Calculated properties

Crystal & Space group & Case & Theory & Net spin on the atom (in its Voronoi cell) [electrons] \\
\hline
monoclinic HfO2 & P21/c & F on O's site next to Zr on Hf's site, charge 0, spin 1/2, on the O site with 3 Hf at a mean 2.08 Å, about C1 symmetry, nucleus: Hf with 7 O at 2.03 to 2.25 Å, 3.37 Å from the atom with the most spin & r2SCAN on HSE06 geometries & 0.028 \\